Simulation summary

HSE06 gives a tantalum-on-tungsten substitution (Ta_W) in BaWO4-II (site 4e at 0.01 0.16 0.42) a (2+/+) charge transition level above the VBM of 0.88 eV, a (2+/+) charge transition level below the CBM of 4.25 eV, a (+/-) charge transition level above the VBM of 1.40 eV and a (+/-) charge transition level below the CBM of 3.73 eV. r²SCAN with HSE06 band edges gives N on O's site in La2SiO5 (space group C2/c) (site 8f at 0.12 0.22 0.31) a (+/0) charge transition level above the VBM of 1.29 eV, a donor ionization energy (+/0) of 4.99 eV, an acceptor ionization energy (0/-) of 2.21 eV and a (0/-) charge transition level below the CBM of 4.07 eV. HSE06 gives an yttrium interstitial (Y_i) in LaYTe3 (space group Cmcm) (remark: further charges may be stable) a (3+/2+) charge transition level above the VBM of 0.37 eV, a (3+/2+) charge transition level below the CBM of 0.20 eV, a (2+/+) charge transition level above the VBM of 0.48 eV, a (2+/+) charge transition level below the CBM of 0.09 eV, a (+/0) charge transition level above the VBM of 0.55 eV and a donor ionization energy (+/0) of 0.02 eV. HSE06 predicts that a molybdenum-on-tantalum substitution (Mo_Ta) in Ta2O5 (space group Cm) (site 2a at 0.48 0 0.45) has a (+/0) charge transition level above the VBM of 2.88 eV, a donor ionization energy (+/0) of 1.76 eV, a (2-/3-) charge transition level above the VBM of 4.08 eV and a (2-/3-) charge transition level below the CBM of 0.56 eV. HSE06 predicts that Li on Ga's site next to S on O's site in β-Ga2O3 (space group C2/m) (remark: Li_Ga–S_O(+4) has rearranged away from the named sites) has a (4+/2+) charge transition level above the VBM of 2.28 eV and a (4+/2+) charge transition level below the CBM of 1.90 eV. r²SCAN with HSE06 band edges predicts that a missing titanium atom (v_Ti) in Ti2Pt2SnSi (space group Pm) (site 1b at 0.63 0.5 0.88) has a (2+/+) charge transition level above the VBM of 0.27 eV, a (2+/+) charge transition level below the CBM of 1.16 eV, a (+/0) charge transition level above the VBM of 0.37 eV, a donor ionization energy (+/0) of 1.06 eV, an acceptor ionization energy (0/-) of 0.46 eV and a (0/-) charge transition level below the CBM of 0.97 eV. HSE06 gives a sulfur-on-chlorine substitution (S_Cl) in RbZn(HSeO3)2Cl (space group P2/c) a (+/0) charge transition level above the VBM of 0.48 eV, a donor ionization energy (+/0) of 5.43 eV, an acceptor ionization energy (0/-) of 2.93 eV and a (0/-) charge transition level below the CBM of 2.97 eV. r²SCAN+rVV10 with HSE06 band edges gives an indium-on-cadmium substitution (In_Cd) in Cd4Te3S (space group Pmm2) (site 1a at 0 0 0) a (+/0) charge transition level above the VBM of 1.33 eV and a donor ionization energy (+/0) of 0.02 eV. DD-RSH-CAM predicts that rubidium on the dysprosium site (Rb_Dy) in RbDyO2 (space group R-3m) (remark: further charges may be stable; 4f levels left out) has a (-/2-) charge transition level above the VBM of 2.66 eV and a (-/2-) charge transition level below the CBM of 4.04 eV. r²SCAN with HSE06 band edges gives a missing nitrogen atom (v_N) in cubic Zr3N4 (remark: further charges may be stable) a (3+/2+) charge transition level above the VBM of 0.66 eV, a (3+/2+) charge transition level below the CBM of 0.90 eV, a (2+/+) charge transition level above the VBM of 0.94 eV, a (2+/+) charge transition level below the CBM of 0.62 eV, a (+/0) charge transition level above the VBM of 1.56 eV and a donor ionization energy (+/0) of 0.00 eV. r²SCAN with HSE06 band edges gives silicon on the magnesium site (Si_Mg) in MgSiP2 (space group Pna2_1) (remark: further charges may be stable) a (2+/+) charge transition level above the VBM of 1.30 eV, a (2+/+) charge transition level below the CBM of 1.25 eV, a (+/0) charge transition level above the VBM of 1.64 eV and a donor ionization energy (+/0) of 0.91 eV. r²SCAN with HSE06 band edges predicts that interstitial Se in MgBeSe2 (space group I-42d) (remark: further charges may be stable) has a (2+/0) charge transition level above the VBM of 0.45 eV, a (2+/0) charge transition level below the CBM of 3.20 eV, a (-/2-) charge transition level above the VBM of 3.51 eV and a (-/2-) charge transition level below the CBM of 0.14 eV. PBE0 predicts that C on O's site next to N on O's site in monoclinic HfO2 (space group P21/c) (remark: C_O–N_O(+7) may not be converged; the host may rearrange around C_O–N_O(+5); a level of C_O–N_O may be missing) has a (7+/5+) charge transition level above the VBM of 0.61 eV. r²SCAN with HSE06 band edges gives an aluminum-on-tin substitution (Al_Sn) in BiSnSbO6 (space group P312) (remark: further charges may be stable) an acceptor ionization energy (0/-) of 0.26 eV and a (0/-) charge transition level below the CBM of 3.19 eV. HSE06 predicts that a nitrogen-on-selenium substitution (N_Se) in Sr2GaAlSe5 (space group Cmc2_1) (site 4a at 0 0.31 0.29) has a (2+/+) charge transition level above the VBM of 0.02 eV, a (2+/+) charge transition level below the CBM of 2.25 eV, a (+/0) charge transition level above the VBM of 0.88 eV, a donor ionization energy (+/0) of 1.38 eV, an acceptor ionization energy (0/-) of 0.93 eV and a (0/-) charge transition level below the CBM of 1.33 eV. HSE06 gives an iron-on-hafnium substitution (Fe_Hf) in Hf2ON2 (space group P1) (site 1a at 0.04 0.25 0.78) an acceptor ionization energy (0/-) of 0.62 eV, a (0/-) charge transition level below the CBM of 2.54 eV, a (-/2-) charge transition level above the VBM of 1.77 eV and a (-/2-) charge transition level below the CBM of 1.39 eV.